CaZn₃F₈ [Cm] | r2SCAN | elastic constant (C11): 111 GPa | elastic constant (C12): 66.6 GPa | elastic constant (C13): 48.3 GPa | elastic constant (C22): 145 GPa | elastic constant (C23): 53.2 GPa | elastic constant (C33): 143 GPa
Nb₃Fe₄B₇ [Cmcm] | r2SCAN | elastic constant (C44): 197 GPa | elastic constant (C55): 212 GPa | elastic constant (C66): 217 GPa
KBi(NO3)Cl3 [P21/c] | r2SCAN | elastic constant (C46): -0.7 GPa
NaLaGa₄S₈ [Fddd] | r2SCAN | elastic constant (C11): 106 GPa | elastic constant (C12): 21.0 GPa | elastic constant (C13): 19.3 GPa | elastic constant (C22): 82.0 GPa | elastic constant (C23): 24.1 GPa | elastic constant (C33): 55.6 GPa
C₁₅H₉N [Fdd2] | r2SCAN+rVV10 | elastic constant (C44): 6.2 GPa | elastic constant (C55): 1.0 GPa | elastic constant (C66): 1.8 GPa
Zr₃Zn₄In₂ [C2/m] | r2SCAN | elastic constant (C11): 206 GPa | elastic constant (C12): 68.3 GPa | elastic constant (C13): 47.0 GPa | elastic constant (C22): 208 GPa | elastic constant (C23): 63.6 GPa | elastic constant (C33): 204 GPa
KTlPb₂Cl₆ [R3] | r2SCAN+rVV10 | elastic constant (C15): -0.5 GPa
YIn3S6 [P21/m] | r2SCAN | elastic constant (C46): 1.7 GPa
C₁₀H₁₄CoN₈O₂ [P1̄] | r2SCAN+rVV10 | elastic constant (C11): 27.8 GPa | elastic constant (C12): 12.9 GPa | elastic constant (C13): 13.5 GPa | elastic constant (C22): 49.1 GPa | elastic constant (C23): 11.3 GPa | elastic constant (C33): 26.7 GPa
NaMg(SO₄)F [C2/c] | r2SCAN | elastic constant (C11): 102 GPa | elastic constant (C12): 34.8 GPa | elastic constant (C13): 34.7 GPa | elastic constant (C22): 177 GPa | elastic constant (C23): 42.5 GPa | elastic constant (C33): 118 GPa
BiZrO₄ [P1̄] | r2SCAN | elastic constant (C24): 21.2 GPa | elastic constant (C25): -1.7 GPa | elastic constant (C26): -20.1 GPa | elastic constant (C34): 9.2 GPa | elastic constant (C35): -11.9 GPa | elastic constant (C36): -7.3 GPa
YNi4Sn [Cmmm] | r2SCAN | elastic constant (C11): 220 GPa | elastic constant (C12): 98.8 GPa | elastic constant (C13): 103 GPa | elastic constant (C22): 257 GPa | elastic constant (C23): 92.1 GPa | elastic constant (C33): 264 GPa
Y₃MnIn₃Ge₂ [P6̄2m] | r2SCAN | elastic constant (C11): 127 GPa | elastic constant (C12): 46.7 GPa | elastic constant (C13): 50.7 GPa | elastic constant (C33): 135 GPa | elastic constant (C44): 61.0 GPa
TiNb₂As [I4̄] | r2SCAN | elastic constant (C11): 226 GPa | elastic constant (C12): 172 GPa | elastic constant (C13): 116 GPa | elastic constant (C33): 316 GPa | elastic constant (C44): 64.4 GPa | elastic constant (C66): 79.4 GPa
Sc₆C₂PS₃ [C2/m] | r2SCAN | elastic constant (C46): 12.3 GPa
Ba₃Ho₂Cu₂PtO₁₀ [C2/m] | r2SCAN | elastic constant (C46): -1.9 GPa